First-principles data

Formula	Space group	Case	Functional	Remark	ΔE$_{sub}$ [eV]
CaScZn4	F-43m	Hg substituting for Zn, 1 in 16	r2SCAN+D3(BJ)-ATM+SOC	-	-0.15
Al$_{2}$Ga$_{3}$InN$_{6}$	Pmm2, orthorhombic	substitutional C impurity at the N site (site 2 of 4), 1 in 12	MACE-MPA-0 (machine-learned potential)	-	2.74
L12 Cu$_{3}$Pt	-	substitutional Ca impurity at the Cu site, 1 in 24	GGA-PBEsol	-	-0.04
Mn2InTaO6	R3	N substituting for O (site 1 of 2), 1 in 24	GGA-PBEsol	-	2.82
Ga4PAs2Sb	P-4m2	S substituting for As, 1 in 8	r²SCAN	doubtful	0.46
GaAl4As3Sb2	I-4m2	Sn substituting for Al (site 1 of 2), 1 in 20	optB88-vdW	doubtful: it includes the strain energy of another functional's geometry	1.37
FeIr5	P4/mmm	Al substituting for Fe, 1 in 8	r²SCAN	doubtful	-1.26
cubic rubidium cadmium fluoride	Pm$\bar{3}$m, cubic	substitutional Ag impurity at the Cd site, 1 in 7	r²SCAN	-	3.65
Ti2AgAl3	C2/m	Au substituting for Ag, 1 in 6	r²SCAN	-	-0.90
Pb$_{7}$Se$_{5}$Te$_{2}$	C2/m, monoclinic	substitutional In impurity at the Pb site (site 1 of 4), 1 in 21	GGA-PBEsol	-	0.55
C15 ScIr2	Fd-3m	Lu substituting for Sc, 1 in 8	GGA-PBEsol	-	-0.13
SnCuBa	P4/nmm, tetragonal	substitutional La impurity at the Ba site, 1 in 8	r²SCAN	-	-0.49